First-principles data

Task: estimate the r2SCAN meta-GGA result for an O atom (bonded to 1 In, 1 Ga and 1 Zn; 3.15 Å from the defect) at an O vacancy holding one H (charge +1; as H on metal; the missing O was bonded to 2 In and 2 Zn; nearest metals Zn at 1.9 Å, In at 2.0 Å, In at 2.4 Å, Zn at 2.5 Å and Zn at 3.8 Å) in amorphous InGaZnO4 (remark: such values missed their lab check; a learned potential made the glass).
Answer: electric quadrupole coupling constant C_Q of the O-17 nucleus 5.03 MHz and EFG tensor asymmetry 0.76